DFT results

Formula; Space group; Case; Method; Result
hexagonal molybdenum monophosphide (MoP); P-6m2; Au_{i} diffusion; r2SCAN; "net atomic charge of Au from Bader analysis, lowest-energy state -0.74 e; magnetic moment of Au in the lowest-energy state 0 μB; ΔV_rel (ground state) 24.8 Å³; shortest Au–P interatomic distance in the most stable configuration 2.34 Å; shortest Au–Mo interatomic distance in the most stable configuration 2.58 Å"
hexagonal tungsten monocarbide (WC); P-6m2; additional atom of gold, kick-out configuration on an C site; r2SCAN; "q_Bader(Au) -0.72 e; Au site moment, m(Au) 0 μB; trace of the relaxation volume tensor 22.1 Å³; shortest gold-carbon distance 2.02 Å; shortest gold-tungsten distance 2.37 Å"
cubic cobalt disilicide (CoSi2); Fm-3m; additional atom of gold, kick-out configuration on an Co site; r2SCAN; "q_Bader(Au) -1.69 e; Au site moment, m(Au) 0 μB; trace of the relaxation volume tensor 14.8 Å³; shortest gold-silicon distance 2.50 Å; shortest gold-cobalt distance 2.66 Å"
Ru2Al3; I4/mmm; Au migration by the vacancy mechanism, starting from Au on Al's site and a vacancy of Al, whose lowest pair has Au moved to Ru's site; r2SCAN; "net atomic charge of Au from Bader analysis, lowest-energy state -1.67 e; magnetic moment of Au in the lowest-energy state 0.01 μB; ΔV_rel (ground state) -1.9 Å³; shortest Au–Al interatomic distance in the most stable configuration 2.59 Å; shortest Au–Ru interatomic distance in the most stable configuration 2.73 Å"